DFT results

r2SCAN run on monoclinic VPt8Zn2 [No. 12] finished: N(EF) = 0.84 per eV per atom
r2SCAN+rVV10 run on orthorhombic C7H11LaN10O6 [No. 24] finished: shortest O–H bond length = 0.97 angstrom, shortest C–H bond length = 1.08 angstrom, shortest C–O bond length = 1.26 angstrom, distance between nearest nitrogen atoms = 1.31 angstrom, shortest C–N bond length = 1.33 angstrom, shortest La–O bond length = 2.41 angstrom